First-principles data

The reaction Zn-O + HF → Zn-F + H-O of one molecule with one Zn-O bond in amorphous Zn2SiO4 (at one 2.05 Å bond picked as typical, with the attacked Zn bonded to 4 O, and the leaving O to 1 Si and 2 Zn at angles of 104° and 116° to the bond) was studied in r²SCAN on r²SCAN+rVV10 geometries (remark: barely checked against measurements; a learned potential made the glass; other bonds change too; probably about 0.2 eV too low, to judge by coupled cluster on molecules; the search is unsure in glasses with a metal), where its transition-state energy (relative to the free gas and the empty glass) equals 0.98 eV and its activation barrier (from the molecule's lowest state beside the bond) equals 1.11 eV.
The reaction La-O + H2S → La-SH + H-O of one molecule with one La-O bond in amorphous phase of La$_2$Si$_2$O$_7$ (search over bonds of this kind, lowest result) was studied in rev-vdW-DF2 on r²SCAN+rVV10 geometries (remark: barely checked against measurements; a learned potential made the glass; probably about 0.2 eV too low, to judge by coupled cluster on molecules; the search is unsure in glasses with a metal; the molecule may have easier ways to react; the attacked bond doesn't fully break), where its transition-state energy (relative to the free gas and the empty glass) equals -0.36 eV.
The reaction Si-CH3 + HBr → Si-Br + CH4 of one molecule with one Si-CH3 bond in methyl-terminated OSG (SiCOH) with Me/Si ≈ 0.33 (Si$_{30}$C$_{10}$O$_{55}$H$_{30}$ cell) (search over bonds of this kind, lowest result) was studied in r²SCAN on r²SCAN+rVV10 geometries (remark: barely checked against measurements; the glass is a bond-switching model; probably about 0.2 eV too low, to judge by coupled cluster on molecules), where its transition-state energy (relative to the free gas and the empty glass) equals 1.55 eV.
The reaction O-H* + AlMe3 → O-AlMe2* + CH4 (first ligand exchange) on GaN(0001) with OH on 75% and H$_2$O on 25% of the top-layer Ga atoms (1.05 nm² surface cell) was studied in ωB97M-V//r²SCAN+rVV10 (remark: r2SCAN+rVV10 missed its lab check on barriers; the polar slab has an unscreened field), where its transition-state energy (relative to the separated reactants) equals -0.84 eV and its reverse barrier (from the adsorbed products) equals 2.23 eV.
Within rev-vdW-DF2//r²SCAN+rVV10, the reaction O-H* + TiCp2Cl2 → O-Ti(C5H5)2Cl* + HCl (first ligand exchange) on hydroxylated anatase TiO$_2$(001) (4.7 terminal OH nm⁻²) (1.28 nm² surface cell) (remark: r2SCAN+rVV10 missed its lab check on barriers; a lower path may exist) is found to have a transition-state energy (relative to the separated reactants) of 0.31 eV and a reverse barrier (from an intermediate) of 1.25 eV.
Within r²SCAN+rVV10, the reaction P=O + HCl → P(Cl)-OH of one molecule with one P=O bond in PSG with a cation fraction P/(P + Si) of 1/9 (model Si$_{32}$P$_4$O$_{74}$) (at a 1.45 Å bond chosen as representative, where the P under attack has four O neighbors at 1.45, 1.55, 1.55 and 1.59 Å and the O of the double bond is bonded to 1 P) (remark: barely checked against measurements; the glass is a bond-switching model; probably about 0.2 eV too low, to judge by coupled cluster on molecules) is found to have a transition-state energy (relative to the free gas and the empty glass) of 1.16 eV and an activation barrier (from the molecule's lowest state beside the bond) of 1.51 eV.
Within rev-vdW-DF2 on r²SCAN+rVV10 geometries, the reaction Si-N + H2 → Si-H + H-N of one molecule with one Si-N bond in hydrogenated a-SiCN containing 21 atom % H (Si$_{46}$N$_{32}$C$_{26}$H$_{28}$ supercell) (search over bonds of this kind, lowest result) (remark: barely checked against measurements; the glass is a bond-switching model; this glass's gap and easiest reactions may be those of defects; probably about 0.2 eV too low, to judge by coupled cluster on molecules) is found to have a transition-state energy (relative to the free gas and the empty glass) of 1.30 eV.
Within r²SCAN+rVV10, the reaction Ge-S + HBr → Ge-Br + H-S of one molecule with one Ge-S bond in amorphous GeS2 (at one 2.22 Å bond picked as typical, with the attacked Ge bonded to 4 S, and the leaving S to 2 Ge at an angle of 106° to the bond) (remark: barely checked against measurements; a learned potential made the glass; probably about 0.2 eV too low, to judge by coupled cluster on molecules; the highest of 2 saddles) is found to have a transition-state energy (relative to the free gas and the empty glass) of 0.65 eV and an activation barrier (from the molecule's lowest state beside the bond) of 0.99 eV.
The reaction Si-H + CH3OH → Si-OCH3 + H2 of one molecule with one Si-H bond in a-Si:H with C_H = 10 at.% (simulation cell: H$_{12}$Si$_{108}$) (search over bonds of this kind, lowest result) was studied in rev-vdW-DF2 on r²SCAN+rVV10 geometries (remark: barely checked against measurements; a learned potential made the glass; some cells of the glass have a lower form; probably about 0.2 eV too low, to judge by coupled cluster on molecules), where its transition-state energy (relative to the free gas and the empty glass) equals 1.13 eV.
Within rev-vdW-DF2 on r²SCAN+rVV10 geometries, the reaction Al-O + H2O → Al-OH + H-O of one molecule with one Al-O bond in amorphous phase of LaAlO$_3$ (at one 1.71 Å bond of the attacked AlO4 unit, selected for low transition-state energy, the leaving O bound to 1 Al and 2 La at 128° and 130° from the bond) (remark: barely checked against measurements; a learned potential made the glass; other bonds change too; probably about 0.2 eV too low, to judge by coupled cluster on molecules; the search is unsure in glasses with a metal; the attacked bond doesn't fully break; includes a lasting rearrangement of the glass) is found to have a transition-state energy (relative to the free gas and the empty glass) of 0.23 eV.
The reaction B-O + HCl → B-Cl + H-O of one molecule with one B-O bond in borosilicate glass with four B to 15 Si (modelled as Si30B8O72) (at one 1.36 Å bond picked as typical, with the attacked B bonded to 3 O, and the leaving O to 1 B and 1 Si at an angle of 143° to the bond) was studied in r²SCAN+rVV10 (remark: barely checked against measurements; the glass is a bond-switching model; probably about 0.2 eV too low, to judge by coupled cluster on molecules; the highest of 2 saddles), where its transition-state energy (relative to the free gas and the empty glass) equals 0.94 eV and its activation barrier (from the molecule's lowest state beside the bond) equals 1.07 eV.
The reaction Sn-O + NH3 → Sn-NH2 + H-O of one molecule with one Sn-O bond in amorphous phase of ZnSnO$_3$ (search over bonds of this kind, lowest result) was studied in PBE0-D3(BJ) on r²SCAN+rVV10 geometries (remark: barely checked against measurements; a learned potential made the glass; probably about 0.2 eV too low, to judge by coupled cluster on molecules; the search is unsure in glasses with a metal; the attacked bond doesn't fully break; includes a lasting rearrangement of the glass; a higher saddle may lie on the way), where its transition-state energy (relative to the free gas and the empty glass) equals 1.06 eV.